Calculated properties

Rh thermal ALD on Rh(100) with Rh(CH₂CHCH₂)₃ as the precursor and O₂ as the co-reactant (doses: 10 Pa for 2 s then 100 Pa for 10 s, with 5 s purges) was studied in a mean-field microkinetic model on rev-vdW-DF2 (worse than guessing on published processes) (remark: this model missed its lab check; the precursor already loosens a ligand as it lands; the model has no sink for the precursor's carbon, so any that stays limits growth; saturation is unsure, as dense layers rebuild the surface; self-limited growth), where its net Rh growth per cycle (100 °C) equals 1.7 atoms/nm², its net Rh growth per cycle (200 °C) equals 1.8 atoms/nm², its net Rh growth per cycle (300 °C) equals 1.6 atoms/nm² and its net Rh growth per cycle (400 °C) equals 1.6 atoms/nm².

Within r²SCAN on HSE06 geometries, the B_Si-C_Si associate in 4H-CSi in P6₃mc, No. 186 (4H polytype, charge 0, spin 1/2, on the quasi-cubic site of Si and the quasi-cubic site of Si, about C1 symmetry, nucleus: Si with 4 C at 1.88 to 1.92 Å, 4.31 Å from the atom with the most spin) is found to have a net spin on the atom (in its Voronoi cell) of 0.013 electrons.

The ligand transfer F* + SnCl4 → Cl* + SnFCl3, which hands Cl to a top Si atom (originally bonded to 3 O and 1 F) on amorphous SiO2 with 4.1 F per nm² (1.45 nm² cell) was studied in r²SCAN+rVV10 (remark: one patch of a glass that a learned potential made; the surface is metastable, as it has a lower form), where its length of the new Cl-Si bond in the product equals 2.01 Å.

Within DFT (r2SCAN), an O atom (bonded to 1 In and 2 Ga; 2.79 Å from the defect) at an O vacancy with one H 2.8 Å away (charge -1; as H on metal; the missing O was bonded to 2 In and 2 Ga; the metals nearest to the vacant site are In at 1.8 Å, Ga at 1.9 Å, In at 2.2 Å, Ga at 2.5 Å and Ga at 3.6 Å) in amorphous oxide of In and Ga in the atomic ratio 2:1 (remark: such values missed their lab check; a learned potential made the glass; metals trap two of the electrons, and in HSE06 such forms are almost never as stable as charge +1; includes a lasting rearrangement of the glass) is found to have a quadrupole coupling C_Q of ¹⁷O of 4.50 MHz and a field-gradient asymmetry η of 0.55.

the dissociation of adsorbed CH₃OH into adsorbed CH₃O and H on PF₃-precovered Mo(110) (3.6 PF₃ per nm²) (1.12 nm² cell) was studied in harmonic transition-state theory on RPBE//rev-vdW-DF2 (remark: any barrier to entering the layer is left out), where its log10 of the reaction probability per collision from the gas (300 °C, if the layer doesn't block it) equals -2.8.

Within hybrid DFT (HSE06), Al on Zr's site next to Y on Zr's site in monoclinic ZrO2 in P21/c (charge -1, spin 1/2, about C1 symmetry, nucleus: O with 3 Zr at 2.11 to 2.17 Å and 1 O at 2.18 Å, 2.18 Å from the atom with the most spin) (remark: this charge is never the stable one) is found to have an isotropic ¹⁷O hyperfine coupling a of -69.2 MHz, an axial ¹⁷O hyperfine coupling b (A∥ = a + 2b) of -67.2 MHz, a quadrupole coupling eQVzz/h of ¹⁷O of -5.70 MHz, a field-gradient asymmetry η of 0.24, a net spin on the atom (in its Voronoi cell) of 0.408 electrons and a net s spin on the atom (in its PAW sphere) of 0.011 electrons.

The band of the bend of CH bonded to two C (the 6th highest in wavenumber of 7 such; one mode per cell) at the reacting site after the step Si-H* + CoCp2 → Si-C5H5* + CoH(C5H5) on H-terminated Si(100)-(2×1) (one H per dimer atom) (1.2 nm² cell) was studied in r²SCAN+rVV10 (remark: the product may have lower forms), where its harmonic wavenumber equals 775 cm-1.

Within DFT (r2SCAN), an In atom (with a share of the trapped electrons; neighbours O at 2.13, 2.20, 2.22 and 2.37 Å; nearest metal In at 2.88 Å; 4.44 Å from the defect) at interstitial H (charge -1; as a hydroxyl; nearest metals In at 2.5 Å, Ga at 2.7 Å, In at 2.8 Å, In at 2.8 Å and In at 3.1 Å) in amorphous oxide of In and Ga in the atomic ratio 3:1 (remark: not checked against measurements; a learned potential made the glass; metals trap two of the electrons, and in HSE06 such forms are almost never as stable as charge +1; without the cell's charged background, about 0.2 eV higher per unit of positive charge; with the core hole its sign may differ) is found to have an initial-state In 1s binding-energy shift (relative to its element's mean in the defect-free film) of 0.04 eV and an initial-state In 1s binding-energy shift (relative to the same atom without the defect) of 0.30 eV.

Within hybrid DFT (HSE06), oxygen in place of carbon close to where SiO₂ meets the polar surfaces of the 4H polytype of SiC (4.2 Å into the 4H-SiC from interface 1, the Si face, (0001), of 4H-SiC against SiO2) (remark: one site in one model; this method missed its lab check) is found to have a transition level above valence band of 4H-SiC (+2/+1) of 1.78 eV and a transition level above valence band of 4H-SiC (+1/0) of 2.26 eV.

Within hybrid DFT (HSE06), the point defect Be_C in diamond (C) (charge +1, 3 unpaired electrons) (remark: from a small supercell, whose images affect the defect strongly) is found to have an on-site force constant of Be (softest direction) of 18.8 eV/Å², an on-site force constant of Be (intermediate direction) of 19.4 eV/Å² and an on-site force constant of Be (stiffest direction) of 19.4 eV/Å².

Within rev-vdW-DF2//r²SCAN+rVV10, the reaction Zr(C2H5)* + F* + Zn(C2H5)2(g) → Zr(C2H5)2* + ZnF(C2H5)(g) at a top Zr atom (originally bonded to 6 F) on amorphous ZrF₄ (a-ZrF₄) (1.39 nm² cell) (remark: not checked against measurements; one site of one small amorphous model) is found to have a reaction energy of the ligand's uptake of 1.27 eV.

Within rev-vdW-DF2, the reaction CH₂CHCH(CH₂)O* + O* → CH₂CCH(CH₂)O* + OH* on the Ir(100) surface is found to have a C-H distance in the transition state (breaking bond) of 1.53 Å, a H-O distance in the transition state (forming bond) of 1.15 Å, a magnitude of the transition state's imaginary frequency (rigid slab) of 1128 cm-1, a net Bader charge on the adsorbate in the transition state of -1.21 e and a zero-point correction to the forward barrier of -0.17 eV.